Simulation summary

Formula; Symmetry; Functional; Degree of elongation of the equilibrium particle shape; Equilibrium crystal shape (ECS) flatness; Percentage of total facet area from the dominant form in the equilibrium morphology [%]; Weighted surface energy of the Wulff shape [J/m^2]; Energy of formation for a particle 5 nanometres in size [eV/atom]; Sphericity (Wulff construction)
Th2Sb3Se; P4mm; r2SCAN+rVV10; 1; 1.09; 53; 0.885; -1.018; 0.91